Q: What does HSE06 give for Cs$_3$Hg$_2$SnBi (No. 11)?
A: The computed electronic band gap is 0.89 eV.

Q: What does r2SCAN give for Cs3AgO (P63/mmc)?
A: The shear modulus is 4 GPa and the tensile modulus is 10 GPa.

Task: estimate the r2SCAN+U+rVV10 result for Mg$_2$MnSnO$_6$ (No. 163).
Answer: maximum local magnetic moment 2.59 μ_B, volume magnetization μ$_{0M}$ 0.00 T and ferromagnetic stabilization energy relative to the lowest competing magnetic order -2 meV per magnetic atom

Q: What does r2SCAN+U give for NaMnMoO$_5$ (No. 8) (remark: the magnetic order is undecided)?
A: The maximum local magnetic moment is 3.29 μ_B and the volume magnetization μ$_{0M}$ is 0.42 T.

Task: estimate the r2SCAN result for the (021) surface of C5A3 (Ca$_5$Al$_6$O$_{14}$) (remark: perhaps lowered by a distortion).
Answer: surface energy σ 1.36 J/m2

Q: What does r2SCAN give for Mn$_4$Ge (No. 12)?
A: The mass density is 6.42 g/cm3, the signed distance to the hull of all other phases (positive above) is 143 meV atom⁻¹, the cohesive energy is 3.35 eV atom⁻¹ and the density of states at the Fermi energy is 0.53 per eV per atom.

Task: estimate the r2SCAN+U result for AuHf$_2$O$_5$ (No. 14).
Answer: volume per atom 13.4 Å3/atom

Task: estimate the G₀W₀@r2SCAN result for Tm$_2$S$_3$ (No. 189) (remark: 4f levels left out).
Answer: minimum direct gap from r²SCAN-based G₀W₀ 2.87 eV and difference between the direct and fundamental band gaps (G0W0 from r2SCAN) 0.60 eV

Task: estimate the r2SCAN result for W$_2$RhZn (No. 129) (spin-restricted).
Answer: mass density 15.08 g/cm3, cohesive energy 5.90 eV atom⁻¹ and density of states at the Fermi energy 0.439 per eV per atom

Q: What does r2SCAN give for the (010) surface of As4Te4 (P21/c)?
A: The surface energy σ is 0.08 J/m2.

Q: What does r2SCAN+rVV10 give for NiGaTe$_2$ (No. 166)?
A: The volume per atom is 23.2 Å3/atom.

Q: What does r2SCAN give for CrGe$_4$ (No. 65)?
A: The mass density is 6.57 g/cm3, the signed distance to the hull of all other phases (positive above) is 69 meV atom⁻¹, the cohesive energy is 3.74 eV atom⁻¹ and the density of states at the Fermi energy is 0.15 per eV per atom.

Task: estimate the r2SCAN result for Ba$_3$BiSnO$_4$ (No. 1).
Answer: computed minimum direct band gap 1.52 eV

Task: estimate the r2SCAN result for BaTi$_5$GaN$_2$ (No. 2) (remark: the magnetic order is undecided).
Answer: net spin moment 0.00 μ_B/atom

Q: What does PBEsol give for the ZrNb$_2$N$_2$ (10-10) surface (No. 194)?
A: The surface energy σ is 2.24 J/m2.

Q: What does r2SCAN give for AcMn$_2$P$_2$ (No. 139)?
A: The computed electronic band gap is 0.00 eV.

Task: estimate the DFT (HSE06) result for VSb$_2$O$_6$ (No. 162) (start: HSE06).
Answer: HSE06 starting-point band gap for G0W0 1.25 eV

Q: What does r2SCAN+rVV10 give for Ru$_2$Ag$_3$As$_5$ (No. 36)?
A: The net spin moment is 0.00 μ_B/atom.

Q: What does r2SCAN+U+rVV10 give for FeNbO$_2$F$_4$ (No. 65)?
A: The maximum local magnetic moment is 4.07 μ_B, the volume magnetization μ$_{0M}$ is 0.00 T and the ferromagnetic stabilization energy relative to the lowest competing magnetic order is -19 meV per magnetic atom.

Q: What does r2SCAN give for the (110) surface of CuZn (P213)?
A: The surface energy σ is 1.38 J/m2.

Q: What does r2SCAN+rVV10 give for AgTaSb2Te6 (P-1)?
A: The mass density is 7.18 g/cm3, the signed distance to the hull of all other phases (positive above) is 48 meV atom⁻¹, the cohesive energy is 3.37 eV atom⁻¹ and the density of states at the Fermi energy is 0.17 per eV per atom.

Task: estimate the r2SCAN result for Ti2C (P42/mnm).
Answer: volume per atom 13.1 Å3/atom

Q: What does r2SCAN give for LiBaSr$_2$Sc$_2$GaAs$_2$O$_5$ (No. 119)?
A: The net spin moment is 0.00 μ_B/atom.

Q: What does G₀W₀@HSE06 give for (NH$_4$)$_2$Rb$_3$Al$_4$TaF$_{22}$ (No. 1) (start: HSE06)?
A: The min. E$_g$^dir (G0W0, HSE06 start) is 10.32 eV and the minimum direct gap minus fundamental gap (G0W0 on HSE06) is 0.00 eV.